Simulation summary

## Nb9Se2Te16 [Cm], dopants far apart
AM05 results
electronic density of states near the Fermi level (within about 0.4 eV): 0.467 states/eV per atom

## Co9Cu2Ir15Ru10 [P31m], middle pair
r²SCAN+rVV10 results
electronic density of states near the Fermi level (within about 0.4 eV): 0.958 states/eV per atom
spin polarization near the Fermi level: -0.16 %
total magnetic moment per cell: 18.43 μB
largest atomic spin magnetic moment: 1.962 μB

## CSi [Cm], B-for-C substitution (site 3 of 7), 14.3% B-doped
r2SCAN results
electronic density of states near the Fermi level (within about 0.4 eV): 0.126 states/eV per atom

## Rh3W [P6_3/mmc], Sr-for-Rh substitution, 5.56% Sr-doped
r²SCAN-L results
electronic density of states near the Fermi level (within about 0.4 eV): 0.785 states/eV per atom

## kagome FeGe
PBEsol+SOC results
electronic density of states near the Fermi level (within about 0.4 eV): 0.874 states/eV per atom
largest atomic spin magnetic moment: 1.337 μB
highest atom-resolved orbital moment mL in absolute value: 0.044 μB
lab value: ordered moment 1.7 μB (hexagonal, for Fe, neutron diffraction)

## GaSi3Y3 [Imm2], neutral antisite Ga on the Si sublattice (3-fold site), 35-atom supercell
v2-sregTM results
electronic density of states near the Fermi level (within about 0.4 eV): 0.455 states/eV per atom

## C3HfN3Ti5 [P4mm]
v2-sregTM results
electronic density of states near the Fermi level (within about 0.4 eV): 0.322 states/eV per atom

## AlCuIrTi [F-43m], Ni-for-Ir substitution, site fraction 1/8
HSE06 results
electronic density of states near the Fermi level (within about 0.4 eV): 0.519 states/eV per atom

## ordered WGe0.5Si1.5 [P2_1/m], Sb-for-Ge substitution, site fraction 1/4
r2SCAN results
electronic density of states near the Fermi level (within about 0.4 eV): 0.167 states/eV per atom

## D022 Al3Nb, In-for-Nb substitution, 11.1% In-doped
HSE06 results
electronic density of states near the Fermi level (within about 0.4 eV): 0.199 states/eV per atom

## GeMn3Ta2 [R-3m], Mo-for-Ta substitution, site fraction 1/8
r2SCAN results
electronic density of states near the Fermi level (within about 0.4 eV): 0.749 states/eV per atom
spin polarization near the Fermi level: 13.82 %
total magnetic moment per cell: 18.23 μB
largest atomic spin magnetic moment: 2.004 μB

## Ga3MgY4 [P4/mmm], Cd-for-Mg substitution, site fraction 1/4
LDA results
electronic density of states near the Fermi level (within about 0.4 eV): 0.591 states/eV per atom